Simulation summary

r²SCAN+rVV10 with HSE06 band edges predicts that interstitial Ni in wurtzite CdS (P63mc) (remark: a lower state may be missing; a further charge may be stable) has a highest stable charge q of 2 e and a lower limit of the stable charge states of 0.00 e.
harmonic transition-state theory on r²SCAN+rVV10//rev-vdW-DF2 gives decomposition of adsorbed AlH(CH3)Cl to adsorbed AlHCl and adsorbed CH3 on Al-terminated θ-CuAl2(001) (remark: the same calculation in rev-vdW-DF2 missed its lab check on barriers) a log10 of the forward rate coefficient in s⁻¹ at 200 °C of 6.5, a log10 of the forward rate coefficient in s⁻¹ at 300 °C of 7.4, a log10 of the forward rate coefficient in s⁻¹ at 400 °C of 8.1, a log10 of the backward rate constant in site⁻¹ s⁻¹ at 300 °C and unit coverages of 10.2 and a reactive sticking coefficient at 300 °C (log10) of 0.0.